Calculations on an O atom (bonded to 1 In and 2 Ga; to 3 Ga without the defect; 3.79 Å from the defect) at an O vacancy holding one H (charge -1; as H on metal; the missing O was bonded to 1 In, 1 Ga and 2 Zn; nearest metals Zn at 1.9 Å, Zn at 2.0 Å, Ga at 2.2 Å, In at 2.2 Å and Ga at 3.4 Å) in amorphous In-Ga-Zn-O (In:Ga:Zn = 1:4:1) with r²SCAN (remark: such values missed their lab check; a learned potential made the glass; metals trap two of the electrons, and in HSE06 such forms are almost never as stable as charge +1; includes a lasting rearrangement of the glass) yield a ¹⁷O quadrupole coupling C_Q (eQV_zz/h) of 5.59 MHz and a quadrupolar asymmetry of 0.49.
With r2SCAN ΔSCF on r2SCAN+rVV10 geometries, we obtain for a surface Zn atom (bonded to 3 S, and to O of the adsorbate; 0.3 Å below the adsorbate-free surface's top heavy atom) beside intact adsorbed MeOH on bare zinc-blende ZnS(110) (adsorbed at an areal density of 0.82/nm²) (remark: its lab check passed, but had no case like this) a Zn 2p3/2 BE shift from the substrate signal of -0.18 eV, an initial-state contribution to the Zn 2p3/2 core-level shift relative to the substrate peak of -0.56 eV and a final-state contribution to the Zn 2p3/2 core-level shift relative to the substrate peak of 0.38 eV.
With HSE06 at r2SCAN's lattice, we obtain for N on O's site next to Y on Hf's site in HfO2 (Pca21) (charge +1, at a 3-fold site of O, C1 symmetry) a N–O bond length at the defect of 1.355 Å.
Calculations on Sn on the Ga site complexed with F in an interstitial position (Sn_Ga–Fᵢ) in wurtzite GaN (P6₃mc, No. 186) (charge +1, C1 symmetry, local vibrational mode: the 3rd highest of 3, mainly a stretch of Ga-F, in a phonon gap) with PBEsol at r2SCAN's lattice (remark: its lab check passed, but had no case like this) yield a harmonic vibrational wavenumber of 414 cm⁻¹.
With r²SCAN, we obtain for a Zn atom (with a share of the trapped electrons; neighbours O at 1.97, 2.05 and 2.07 Å; nearest metal Zn at 2.50 Å; 1.58 Å from the defect) at an O vacancy with one H 2.9 Å away (charge -1; as H on metal; the missing O was bonded to 4 Zn; the metals nearest to the vacant site are Zn at 1.1 Å, Zn at 1.6 Å, Zn at 2.2 Å, Zn at 3.2 Å and Zn at 3.3 Å) in amorphous In-Ga-Zn-O (In:Ga:Zn = 1:1:4) (remark: a learned potential made the glass; metals trap two of the electrons, and in HSE06 such forms are almost never as stable as charge +1; includes a lasting rearrangement of the glass) a s-electron gain inside the atomic sphere vs. the same atom with no defect of 0.04.
Calculations on sphalerite-type Al₀.₆₇Sc₀.₃₃N with 4.17% Si occupancy of the cation sites and 4.17% C occupancy of the anion sites (zero pressure, one Al₃₀Sc₁₆Si₂C₂N₄₆ SQS) with HSE06 on r2SCAN+rVV10 geometries (remark: this method missed its lab check) yield a calculated band gap (counting any defect levels) of 3.2 eV.
Calculations on the ligand redistribution Ta(CH₃)₃Cl₂(g) + Ga(CH₃)₃(g) → Ta(CH₃)₄Cl(g) + Ga(CH₃)₂Cl(g) with CCSD(T)//ωB97X-D3(BJ) (remark: not checked against measurements) yield an enthalpy of reaction at 298 K of 49.6 kJ/mol.
With RPBE on r2SCAN geometries, we obtain for migration of the Sb interstitial in orthorhombic TiSi (Pnma, No. 62) (axes b < c < a) (remark: not checked against measurements) a diffusion barrier along [100] of 2.02 eV, a 3D migration barrier of 2.82 eV, a solution energy at the highest saddle point, relative to bulk Sb of 7.61 eV, a ΔE (true interstitial − most stable form, on a host atom's site) of 2.23 eV and a migration barrier for purely interstitial diffusion, without occupying a host lattice site of 0.60 eV.